Relaxed structures from a DFT study of the reaction ScI3* → ScI2* + I* on Al/Sc-terminated Al3Sc(111) precovered with 8.6 CH3 per nm²

They can include metastable forms and reference structures, such as a clean host or a free molecule. Learned potentials proposed many of the starting structures, and made any amorphous part.

A slab (Al48C10H30Sc16), relaxed in rev-vdW-DF2 with the first 32 atoms held:
104
Lattice="11.5808 0 0 -5.7904 10.0292 0 0 0 25" pbc="T T F"
Sc 0 0 6
Al 2.895 0 6
Sc 5.79 0 6
Al 8.686 0 6
Al -1.448 2.507 6
Al 1.448 2.507 6
Al 4.343 2.507 6
Al 7.238 2.507 6
Sc -2.895 5.015 6
Al 0 5.015 6
Sc 2.895 5.015 6
Al 5.79 5.015 6
Al -4.343 7.522 6
Al -1.448 7.522 6
Al 1.448 7.522 6
Al 4.343 7.522 6
Al 1.448 0.836 8.364
Al 4.343 0.836 8.364
Al 7.238 0.836 8.364
Al 10.133 0.836 8.364
Sc 0 3.343 8.364
Al 2.895 3.343 8.364
Sc 5.79 3.343 8.364
Al 8.686 3.343 8.364
Al -1.448 5.85 8.364
Al 1.448 5.85 8.364
Al 4.343 5.85 8.364
Al 7.238 5.85 8.364
Sc -2.895 8.358 8.364
Al 0 8.358 8.364
Sc 2.895 8.358 8.364
Al 5.79 8.358 8.364
Al 0.012 1.639 10.739
Al -1.456 4.17 10.719
Al 1.448 4.196 10.72
Al 4.362 4.172 10.743
Al 7.241 4.221 10.691
Al -2.867 6.687 10.737
Al 2.913 6.654 10.656
Sc 5.8 6.708 10.666
Al 4.334 9.216 10.749
Sc 2.891 1.675 10.779
Al 5.812 1.666 10.761
Sc 8.669 1.695 10.793
Sc 0.015 6.693 10.787
Al -4.361 9.187 10.75
Al -1.427 9.238 10.758
Al 1.429 9.193 10.769
Al 4.223 7.418 12.909
Al 0.152 4.973 13.042
Al 5.891 5.046 12.986
Al 1.323 2.4 13.053
Al 7.095 2.522 13.124
Al -1.475 2.641 13.05
Al 4.295 2.652 13.068
Sc -2.875 5.022 13.105
Sc 2.899 5.015 13.088
Al -1.543 7.438 13.052
Al 1.478 7.648 13.13
Al 7.157 7.554 13.098
Al -2.798 9.975 13.091
Al 3 10.012 13.075
Sc 5.79 0.025 13.241
Sc 5.763 9.983 13.192
C 3.895 3.622 14.928
C 1.1 5.111 14.934
C -2.079 6.585 14.933
C 3.755 0.085 15.048
C 0.981 1.677 14.99
C 9.553 3.393 14.953
C 6.539 8.033 15.026
C 3.848 9.883 14.998
C 6.744 1.832 15.079
H 4.002 4.725 15.053
H 2.081 5.587 15.146
H -3.064 6.107 15.134
C 0.964 8.327 15.059
H 8.62 3.943 15.197
H 0.92 0.611 15.267
H 5.853 7.219 15.324
H 10.471 0.453 15.395
H 5.846 1.289 15.409
H 4.8 3.266 15.435
H 0.417 5.8 15.442
H 3.954 8.854 15.367
H 6.051 8.954 15.375
H 0.945 9.384 15.374
H -1.124 9.595 15.386
H 8.772 0.263 15.533
H 3.755 1.081 15.51
H 1.91 1.971 15.495
H 0.159 2.192 15.505
H 9.396 2.426 15.45
H 6.605 2.845 15.491
H -1.211 3.896 15.49
H 1.081 4.169 15.499
H -1.331 6.013 15.493
H -2.178 7.549 15.453
H 0.117 7.829 15.548
H 1.879 7.947 15.543
H -2.842 9.549 15.544
H 7.593 1.415 15.629
H 3.048 3.305 15.55
H -4.143 7.951 15.653
